DFT results

[PBEsol] monoclinic K4CuAgSbBi (No. 8), +1.5% [001] uniaxial strain: orientationally averaged effective hole mass (harmonic average) = 1.272 m_0, ΔE vs. the undeformed cell = 0.352 meV/atom, longitudinal stress in uniaxial tension (+) or compression (−) = 0.257 GPa
[BEEF-vdW] tetragonal SrTeSe2 (No. 99): calculated bandgap energy = 0.00 eV